DFT results

1. ordered Cd0.25Zn0.75S (space group P-43m), S_Zn center: r2SCAN with HSE06 band edges transition level above valence band (-1/-2) 2.23 eV, transition level below conduction band (-1/-2) 0.71 eV